RbAlGeO4 (P31c, no. 159) by r2SCAN meta-GGA -> formation energy -2.46 eV per atom
K2Ba3Mg2H12 (R-3m, no. 166) by a fit to the RPA's screening (on r2SCAN's bands) -> inverse range of the screening 1.17 Å⁻¹
TlGa2N3 (Cmc21), (310) surface by r2SCAN meta-GGA -> ionization potential 5.64 eV
LiGdMg2Mo6O16 (P3m1) by r2SCAN+U -> formation energy -2.31 eV per atom
HfTaSi2 (P21/m, no. 11) by r2SCAN meta-GGA -> shear modulus 104 GPa, Young's modulus 264 GPa
Mg12Pt9Zn4 (R-3m, no. 166) by r2SCAN meta-GGA -> net magnetic moment 0.00 μB per atom
AgCu2Se2 (P-421m, no. 113), (100) surface plane by r2SCAN meta-GGA -> surface energy 0.35 J/m²
Hf2SnGeO8 (I-42m, no. 121) by r2SCAN meta-GGA -> bulk modulus 222 GPa
In4As3S (I-42m) by r2SCAN+rVV10 -> share of the equilibrium shape on {001} 0.0 %
YAl12 (P63/m, no. 176) by r2SCAN meta-GGA -> volume 17.4 Å³ per atom
Hf10Ta2Be4HgSi8Te4 (P2/m) by r2SCAN+rVV10 -> shear modulus 42 GPa, Young's modulus 98 GPa
WMo2Ni3Pd3 (Pmmm) by r2SCAN meta-GGA -> density 11.94 g/cm³, energy above competing phases 41 meV/atom, cohesive energy 5.08 eV/atom, states at Fermi level 0.61 per eV per atom
RbLa4InSb2Te2 (R-3m, no. 166) by r2SCAN+rVV10 -> formation energy -1.35 eV per atom
beryllium nitride (Ia-3, no. 206) by HSE06 hybrid DFT -> net magnetic moment 0.00 μB per atom
Hg2(SO4)F2 (C2/c, no. 15) by HSE06+D3 -> volume 12.2 Å³ per atom
CoSeS (P213, no. 198) by r2SCAN meta-GGA -> volume 15.5 Å³ per atom
V3(BO3)2 (P-31c) by HSE06 hybrid DFT -> net magnetic moment 0.00 μB per atom
LaAgOTe (P4/nmm, no. 129) by r2SCAN meta-GGA -> calculated least direct gap 2.02 eV
AlRh2S4 (C2/m, no. 12) by r2SCAN+rVV10 -> volume 16.3 Å³ per atom
Ta4InB4 (Cmcm) by r2SCAN meta-GGA -> formation energy -0.70 eV per atom
Cs2Co6Ni9In13Sb4 (R-3m, no. 166) by r2SCAN+rVV10 -> formation energy -0.15 eV per atom
Y3Sc2Sn3 (P63/mcm, no. 193) by r2SCAN meta-GGA -> bulk modulus 71 GPa
HfTi2N3 (P-3m1, no. 164), (01-12) surface plane, slab: large by the study of adsorption in BEEF-vdW (on RPBE's structures) -> spread of the adsorption energy of H over BEEF-vdW's ensemble 0.22 eV
Si2AsH4 (R-3, no. 148), neutral v_Si by r2SCAN meta-GGA -> change of the net moment by a vacancy 0.00 μB
ZrSiBi (P4/nmm) by a learned potential, on slabs that it relaxed and DFT didn't -> mean surface energy of the equilibrium shape, from slabs that a learned potential relaxed and DFT didn't 1.15 J/m², share of the equilibrium shape on its main form of face, from slabs that a learned potential relaxed and DFT didn't 26 %, flatness of the equilibrium shape, from slabs that a learned potential relaxed and DFT didn't 1.49, elongation of the equilibrium shape, from slabs that a learned potential relaxed and DFT didn't 1, sphericity of the equilibrium shape, from slabs that a learned potential relaxed and DFT didn't 0.93
Ta2Te2O11 (C2/c, no. 15) by r2SCAN meta-GGA -> density 7.47 g/cm³, energy above competing phases 3 meV/atom, cohesive energy 5.38 eV/atom
Nd(IO3)3 (P21/c) by r2SCAN meta-GGA -> volume 15.5 Å³ per atom
lutetium arsenate (I41/amd, no. 141) by r2SCAN meta-GGA -> density 6.87 g/cm³, cohesive energy 5.63 eV/atom
SrPd4B (P6/mmm, no. 191) by r2SCAN meta-GGA -> volume 16.6 Å³ per atom
LiScU2O4Cl8 (P-1) by r2SCAN+rVV10 -> bulk modulus 26 GPa
LiTl8YCu6F24 (Pm-3, no. 200) by PBEsol, with faces that a learned potential relaxed and DFT didn't -> formation energy of a 5 nm particle, from slabs that a learned potential relaxed and DFT didn't -1.863 eV per atom
thallium gallium telluride (C2, no. 5) by HSE06 hybrid DFT -> net magnetic moment 0.00 μB per atom